Calculated properties

Task: estimate the r²SCAN result for an O atom (bonded to 1 In and 3 Zn; 3.30 Å from the defect) at interstitial H (charge -1; as a hydroxyl; nearest metals Ga at 2.4 Å, Zn at 2.6 Å, In at 2.8 Å, Ga at 3.1 Å and Zn at 3.3 Å) in amorphous InGaZnO4 (remark: such values missed their lab check; a learned potential made the glass; metals trap two of the electrons, and in HSE06 such forms are almost never as stable as charge +1; includes a lasting rearrangement of the glass).
Answer: electric quadrupole coupling constant C_Q of the O-17 nucleus -1.75 MHz and ηQ 0.57

Q: What does rev-vdW-DF2 give for Hf/N-terminated HfN(100) with adsorbed Hf(HBr)(NH2)Br (remark: the program warned about an electronic state)?
A: The q_Bader(ads) is -0.37 e, the adsorption-induced work function shift Δφ for a surface area of 1.03 nm² per adsorbate is 0.45 eV and the highest adsorbate normal-mode frequency (harmonic approximation) is 3411 cm^-1.

Q: What does one-shot HSE06 on r2SCAN+rVV10 orbitals and geometries give for the 8-cation-layer free-standing (10-10) slab of hexagonal wurtzite AlN (P63mc) (bare) (remark: not checked against measurements; the k-mesh can miss a band edge)?
A: The EA (bulk band edge, mean of both faces) is 1.22 eV.

Q: What does ωB97M-V/SMD//B3LYP-D4 give for the aqueous cleavage of the B-N bond of B(OH)2-NHBH2 (a cluster model of boron nitride) by HF2⁻ (3 further explicit waters, etchant at 1 mol/L, associative path) (remark: this method missed its lab check)?
A: The free energy of the pre-reaction complex with respect to the isolated reactants at 25 °C is 14.5 kJ mol⁻¹, the relative Gibbs energy of TS1 (B-F formation, 25 °C, separated reactants taken as zero) is 47.5 kJ mol⁻¹, the Gibbs free energy at 25 °C of adduct intermediate Int1 referenced to the infinitely separated reactants is 25.3 kJ mol⁻¹, the ΔG(separated reactants → TS2) at 25 °C (H transfer) is 64.5 kJ mol⁻¹, the G(INT2, adduct) − G(separated reactants) at 25 °C is 60.0 kJ mol⁻¹ and the free energy of the product complex with respect to the isolated reactants at 25 °C is -32.8 kJ mol⁻¹.

Q: What does HSE06 give for the Ga_{Ti} defect in rutile (TiO2) (charge 0, spin 1/2, about C1 symmetry, nucleus: Ga with 6 O at 1.93 to 2.04 Å, part of the defect, 2.04 Å from the atom with the most spin)?
A: The nuclear quadrupole coupling constant (NQCC) of gallium-69 is -8.45 MHz, the quadrupolar asymmetry parameter ηQ is 0.17, the net unpaired spin inside the atomic Voronoi polyhedron is -0.006 electrons, the integrated s spin density inside the atomic PAW sphere is -0.003 electrons and the atomic p spin population ρp (PAW sphere) is -0.006 electrons.

Task: estimate the CCSD(T)//ωB97X-D3(BJ) result for the gas-phase ion-pair formation e⁻ + Zn(NEt2) → Zn⁺ + NEt2⁻ + e⁻ (remark: not checked against measurements).
Answer: thermodynamic threshold energy at 0 K 9.29 eV

Task: estimate the RPBE result for Ti at the coincidence interface of Ru(0001) with Ti-terminated TiN(111) (one solute atom per 1.01 nm², matched at 16:13 surface cells, rotated by 13.9°, TiN strained by 0.3% and 0.3%) (remark: the same calculation in r2SCAN missed its lab check; an idealized interface, with no sites tried inside the TiN; the conductor would break within itself first).
Answer: free-surface minus interface segregation energy per solute atom (Rice-Wang, negative = embrittling), with the solute on the TiN fracture surface 1.84 eV

Q: What does r2SCAN-D4/SMD//B3LYP-D4 give for the aqueous cleavage of the Si-O bond of Si(OSiH3)3-OH (a cluster model of SiO2) by HF2⁻ (3 further explicit waters, etchant at 1 mol/L, associative path) (remark: this method missed its lab check)?
A: The free energy of the product complex with respect to the isolated reactants at 25 °C is -4.9 kJ mol⁻¹.

Q: What does LAK on r2SCAN geometries give for an O atom (bonded to 2 In and 1 Ga; 2.87 Å from the defect) at interstitial H (charge -1; as H on metal; nearest metals In at 1.8 Å, In at 2.0 Å, Ga at 3.2 Å, In at 3.3 Å and Zn at 3.5 Å) in amorphous 10:1:1 indium-gallium-zinc oxide (remark: such values missed their lab check; a learned potential made the glass; usually not the lowest form at this charge)?
A: The electric quadrupole coupling constant C_Q of the O-17 nucleus is 3.61 MHz.

Task: estimate the a collision-limit estimate on PBE0-D3(BJ) result for the gas-phase reaction SiCl(OMe)3 → Si(OMe)3 + Cl (remark: not checked against measurements).
Answer: log₁₀ of the upper-bound high-pressure-limit rate coefficient in s⁻¹ at 200 °C -36.8, log₁₀ of the upper-bound high-pressure-limit rate coefficient in s⁻¹ at 300 °C -27.4 and log₁₀ of the upper-bound high-pressure-limit rate coefficient in s⁻¹ at 400 °C -20.7

Task: estimate the r2SCAN+rVV10 result for the band of the bend of OH bonded to Si (the highest in wavenumber of 3 such; one mode per cell) at the reacting site after the step O-H* + Hf(OMe)4 → O-Hf(OMe)3* + MeOH on α-cristobalite SiO2(101) with 4.9 single silanols per nm² (1.6 nm² cell) (remark: such values missed their lab check in r2SCAN+rVV10; the product may have lower forms).
Answer: harm. freq. 1077 cm^-1 and vibrational wavenumber in the harmonic approximation with hydrogen exchanged for deuterium 801 cm^-1

Q: What does r2SCAN+rVV10 give for the reaction F* + BuSH → SBu* + HF (BuSH = butanethiol) on non-crystalline HfO2 with an areal fluorine density of 6.7 atoms nm⁻² (1.19 nm² cell) (remark: this method missed its lab check on barriers; one patch of a glass that a learned potential made; the slab has a lower form)?
A: The apparent activation energy relative to the separated reactants is -0.03 eV.

Task: estimate the PBEsol result for polar o-ZrO2 co-doped on the cation sublattice with Al (3.12%) and Ta (3.12%) (stress-free, one quasi-random Zr30AlTaO64 cell).
Answer: mean strain-clamped static permittivity, electronic plus ionic 26.8, low-frequency dielectric constant along [100], the long axis, at constant strain 22.5, static dielectric constant along b at fixed strain 29.3 and static dielectric constant parallel to the polarization axis c at constant strain 28.6

Q: What does r2SCAN on r2SCAN+rVV10 geometries give for the reaction B-N + NH3 → B-NH2 + H-N of one molecule with one B-N bond in amorphous SiBCN with 8 at.% H (Si28B24N54C8H10 model) (at one 1.44 Å bond picked as typical, with the attacked B bonded to 2 N and 1 C, and the leaving N to 2 B and 1 Si at angles of 98° and 129° to the bond) (remark: the same calculation in r2SCAN+rVV10 missed its lab check on reaction energies; the glass is a bond-switching model; this glass's gap and easiest reactions may be those of defects; the attacked bond doesn't fully break)?
A: The reaction energy relative to the gas-phase molecule and the pristine glass (negative = exothermic) is -0.07 eV.

Task: estimate the r2SCAN-D4/SMD//B3LYP-D4 with no outer waters and a literature proton hydration energy result for the aqueous half-reaction [Cu(C3H2O4)2(H2O)]²⁻ + e⁻ ⇌ [Cu(C3H2O4)2(H2O)]³⁻ (ligand, in any protonation state: malonate) (remark: the same calculation in ωB97M-V/SMD missed its lab check; the method's mean absolute error on like measurements is 0.26 V).
Answer: E° vs SHE -0.87 V

Q: What does HISS give for an O vacancy in amorphous In-Ga-Zn oxide (In:Ga:Zn = 5:1:6) (162-atom sample no. 3, Fermi level at the conduction band minimum, against ½O2) (remark: a learned potential made the glass; not checked against measurements)?
A: The site-minimum formation energy, charge +2 is 2.61 eV and the site-minimum formation energy, charge 0 is 2.83 eV.

Q: What does ωB97M-V//ωB97X-D3(BJ) give for the product complex for the gas-phase ligand-exchange reaction SiH2I2 + AlH3 → SiH3I + AlH2I (singlet) (remark: not checked against measurements)?
A: The enthalpy change from the free reactants at 298 K is -111.5 kJ mol⁻¹.

Q: What does scalar-relativistic r2SCAN give for an isolated system of one neutral silicon atom and one neutral antimony atom (lowest electronic state found)?
A: The HOMO energy at 0.7 Å is -2.97 eV, the HOMO energy at 0.8 Å is -3.01 eV, the HOMO energy at 0.9 Å is -3.32 eV, the HOMO energy at 1 Å is -3.58 eV, the HOMO energy at 1.1 Å is -3.80 eV and the HOMO energy at 1.2 Å is -4.07 eV.

Q: What does HSE06 (partly with r2SCAN force constants) + T-matrix and Boltzmann transport give for the B_{C} defect in diamond (C) (neutral, 1 unpaired electron, 1e20 defects/cm³) (remark: the same calculation in r2SCAN missed its lab check; leaves out scattering by the defect's spin or reorientation; the change in the bonds probably reaches beyond the atoms calculated; rough, as its electronic state depends on the k-points; the force constants are rough)?
A: The mean defect scattering rate of 4 THz phonons is 0.18 ns⁻¹, the mean defect scattering rate of 6 THz phonons is 0.81 ns⁻¹, the mean defect scattering rate of 8 THz phonons is 2.3 ns⁻¹, the mean defect scattering rate of 12 THz phonons is 11 ns⁻¹, the mean defect scattering rate of 16 THz phonons is 54 ns⁻¹ and the mean defect scattering rate of 24 THz phonons is 51 ns⁻¹.

Q: What does PBE0-D3(BJ)//ωB97X-D3(BJ) give for the gas-phase dissociative ionization e⁻ + MoCp(allyl) → MoCp⁺ + allyl + 2 e⁻ (remark: not checked against measurements; a ground state's spin is unsure)?
A: The thermodynamic threshold energy at 0 K is 9.40 eV.

Q: What does CCSD(T)//PBE0-D3(BJ) give for the gas-phase reaction AlF3(CO) → AlF3 + CO?
A: The BDE at 298 K is 56.2 kJ mol⁻¹.

Task: estimate the r2SCAN+rVV10//rev-vdW-DF2 result for Ti(C6H6)2 adsorbed on Si-terminated C54-TiSi2(111) (remark: the same calculation in rev-vdW-DF2 missed its lab check on binding energies).
Answer: Gibbs free energy change on adsorption (harmonic) at 200 °C and 10 Pa 0.21 eV, Gibbs free energy change on adsorption (harmonic) at 300 °C and 10 Pa 0.48 eV and Gibbs free energy change on adsorption (harmonic) at 400 °C and 10 Pa 0.74 eV

Task: estimate the PBEsol on HSE06 geometries result for Fe on Si's site in beta-Si3N4 (P63/m) (charge -2, spin 2, about Cs symmetry, nucleus: N with 2 Si at 1.65 Å and 1 Fe at 1.95 Å, 1.95 Å from the atom with the most spin).
Answer: a_iso(¹⁴N) 3.02 MHz, axial part b of the ¹⁴N hyperfine interaction (A∥ = a_iso + 2b) 0.68 MHz, CQ(¹⁴N) 1.03 MHz and net unpaired spin inside the atomic Voronoi polyhedron 0.114 electrons

Q: What does r2SCAN+rVV10//rev-vdW-DF2 give for the reaction Al(C2H5)2(EtCp)* → Al(C2H5)(EtCp)* + C2H5* on Al/Ir-terminated IrAl(110) (remark: the same calculation in rev-vdW-DF2 missed its lab check)?
A: The activation barrier relative to the adsorbed reactant is 0.49 eV and the apparent activation energy relative to the gas-phase reactant is -3.47 eV.

Q: What does PBEsol give for the (-3 7 -6)/(-3 1 -6) asymmetric GB (θ = 47°) of MoSi2 (C11b) (remark: not checked against measurements; a lower structure may exist)?
A: The GBE is 2.24 J/m².

Task: estimate the r2SCAN-D4//ωB97X-D3(BJ) result for the gas-phase dipolar dissociation e⁻ + SnH3 → SnH2⁺ (ion–neutral complex) + H⁻ + e⁻ (remark: not checked against measurements).
Answer: thermodynamic threshold energy at 0 K 9.29 eV

Q: What does rev-vdW-DF2 give for the reaction CH3CO* → CH2CO* + H* on Ru(0001)?
A: The C-H separation at the saddle point for the dissociating bond is 1.53 Å, the magnitude of the TS imaginary frequency with the slab atoms held fixed is 890 cm^-1, the transition-state net Bader charge of the adsorbate is -0.62 e and the ΔZPE‡ (forward) is -0.15 eV.

Task: estimate the CCSD(T)//ωB97X-D3(BJ) result for the gas-phase dissociative ionization e⁻ + iPr-fmd → (CH3)2CHNCHN + iPr⁺ + 2 e⁻ (parent molecule: the neutral radical of the N,N'-diisopropylformamidinato ligand) (remark: not checked against measurements).
Answer: thermodynamic threshold energy at 0 K 10.72 eV

Task: estimate the r2SCAN+rVV10 result for lone Sn atom on a substrate-free pristine 1T-PtS2 single layer (where it lands) (remark: the spin state depends on the k-mesh).
Answer: Sn magnetic moment (Hirshfeld) 0.00 μB and total spin moment M_tot 0 μB

Q: What does DD-r2SCAN give for the Ru_{Al} defect in corundum (Al2O3) (net spin 2 μB at charge +1 and 1 μB at charge 0) (remark: such values missed their lab check)?
A: The PL FWHM (0 K, electron capture, initial charge +1) is 0.75 eV and the emission bandwidth at 0 K for hole capture by a center of charge 0 is 0.72 eV.

Q: What does DD-RSH-CAM give for La on Sn's site in rutile SnO2 (P42/mnm) (remark: less sure for a partly filled d or f shell; a lower state may be missing; the host's gap may be too wide; this method missed its lab check)?
A: The ε(1-/0) − Ev is 1.81 eV and the Ec − ε(1-/0) is 2.34 eV.

Q: What does r²SCAN give for the (F_{C}–N_{C}) defect complex in 4H-SiC (4H polytype, charge 0, C1 symmetry)?
A: The length of the shortest F–Si bond at the defect center is 1.639 Å, the mean N–Si distance (defect N to 3 Si neighbours) is 1.771 Å and the total magnetic moment (spin contribution) is 0 μB.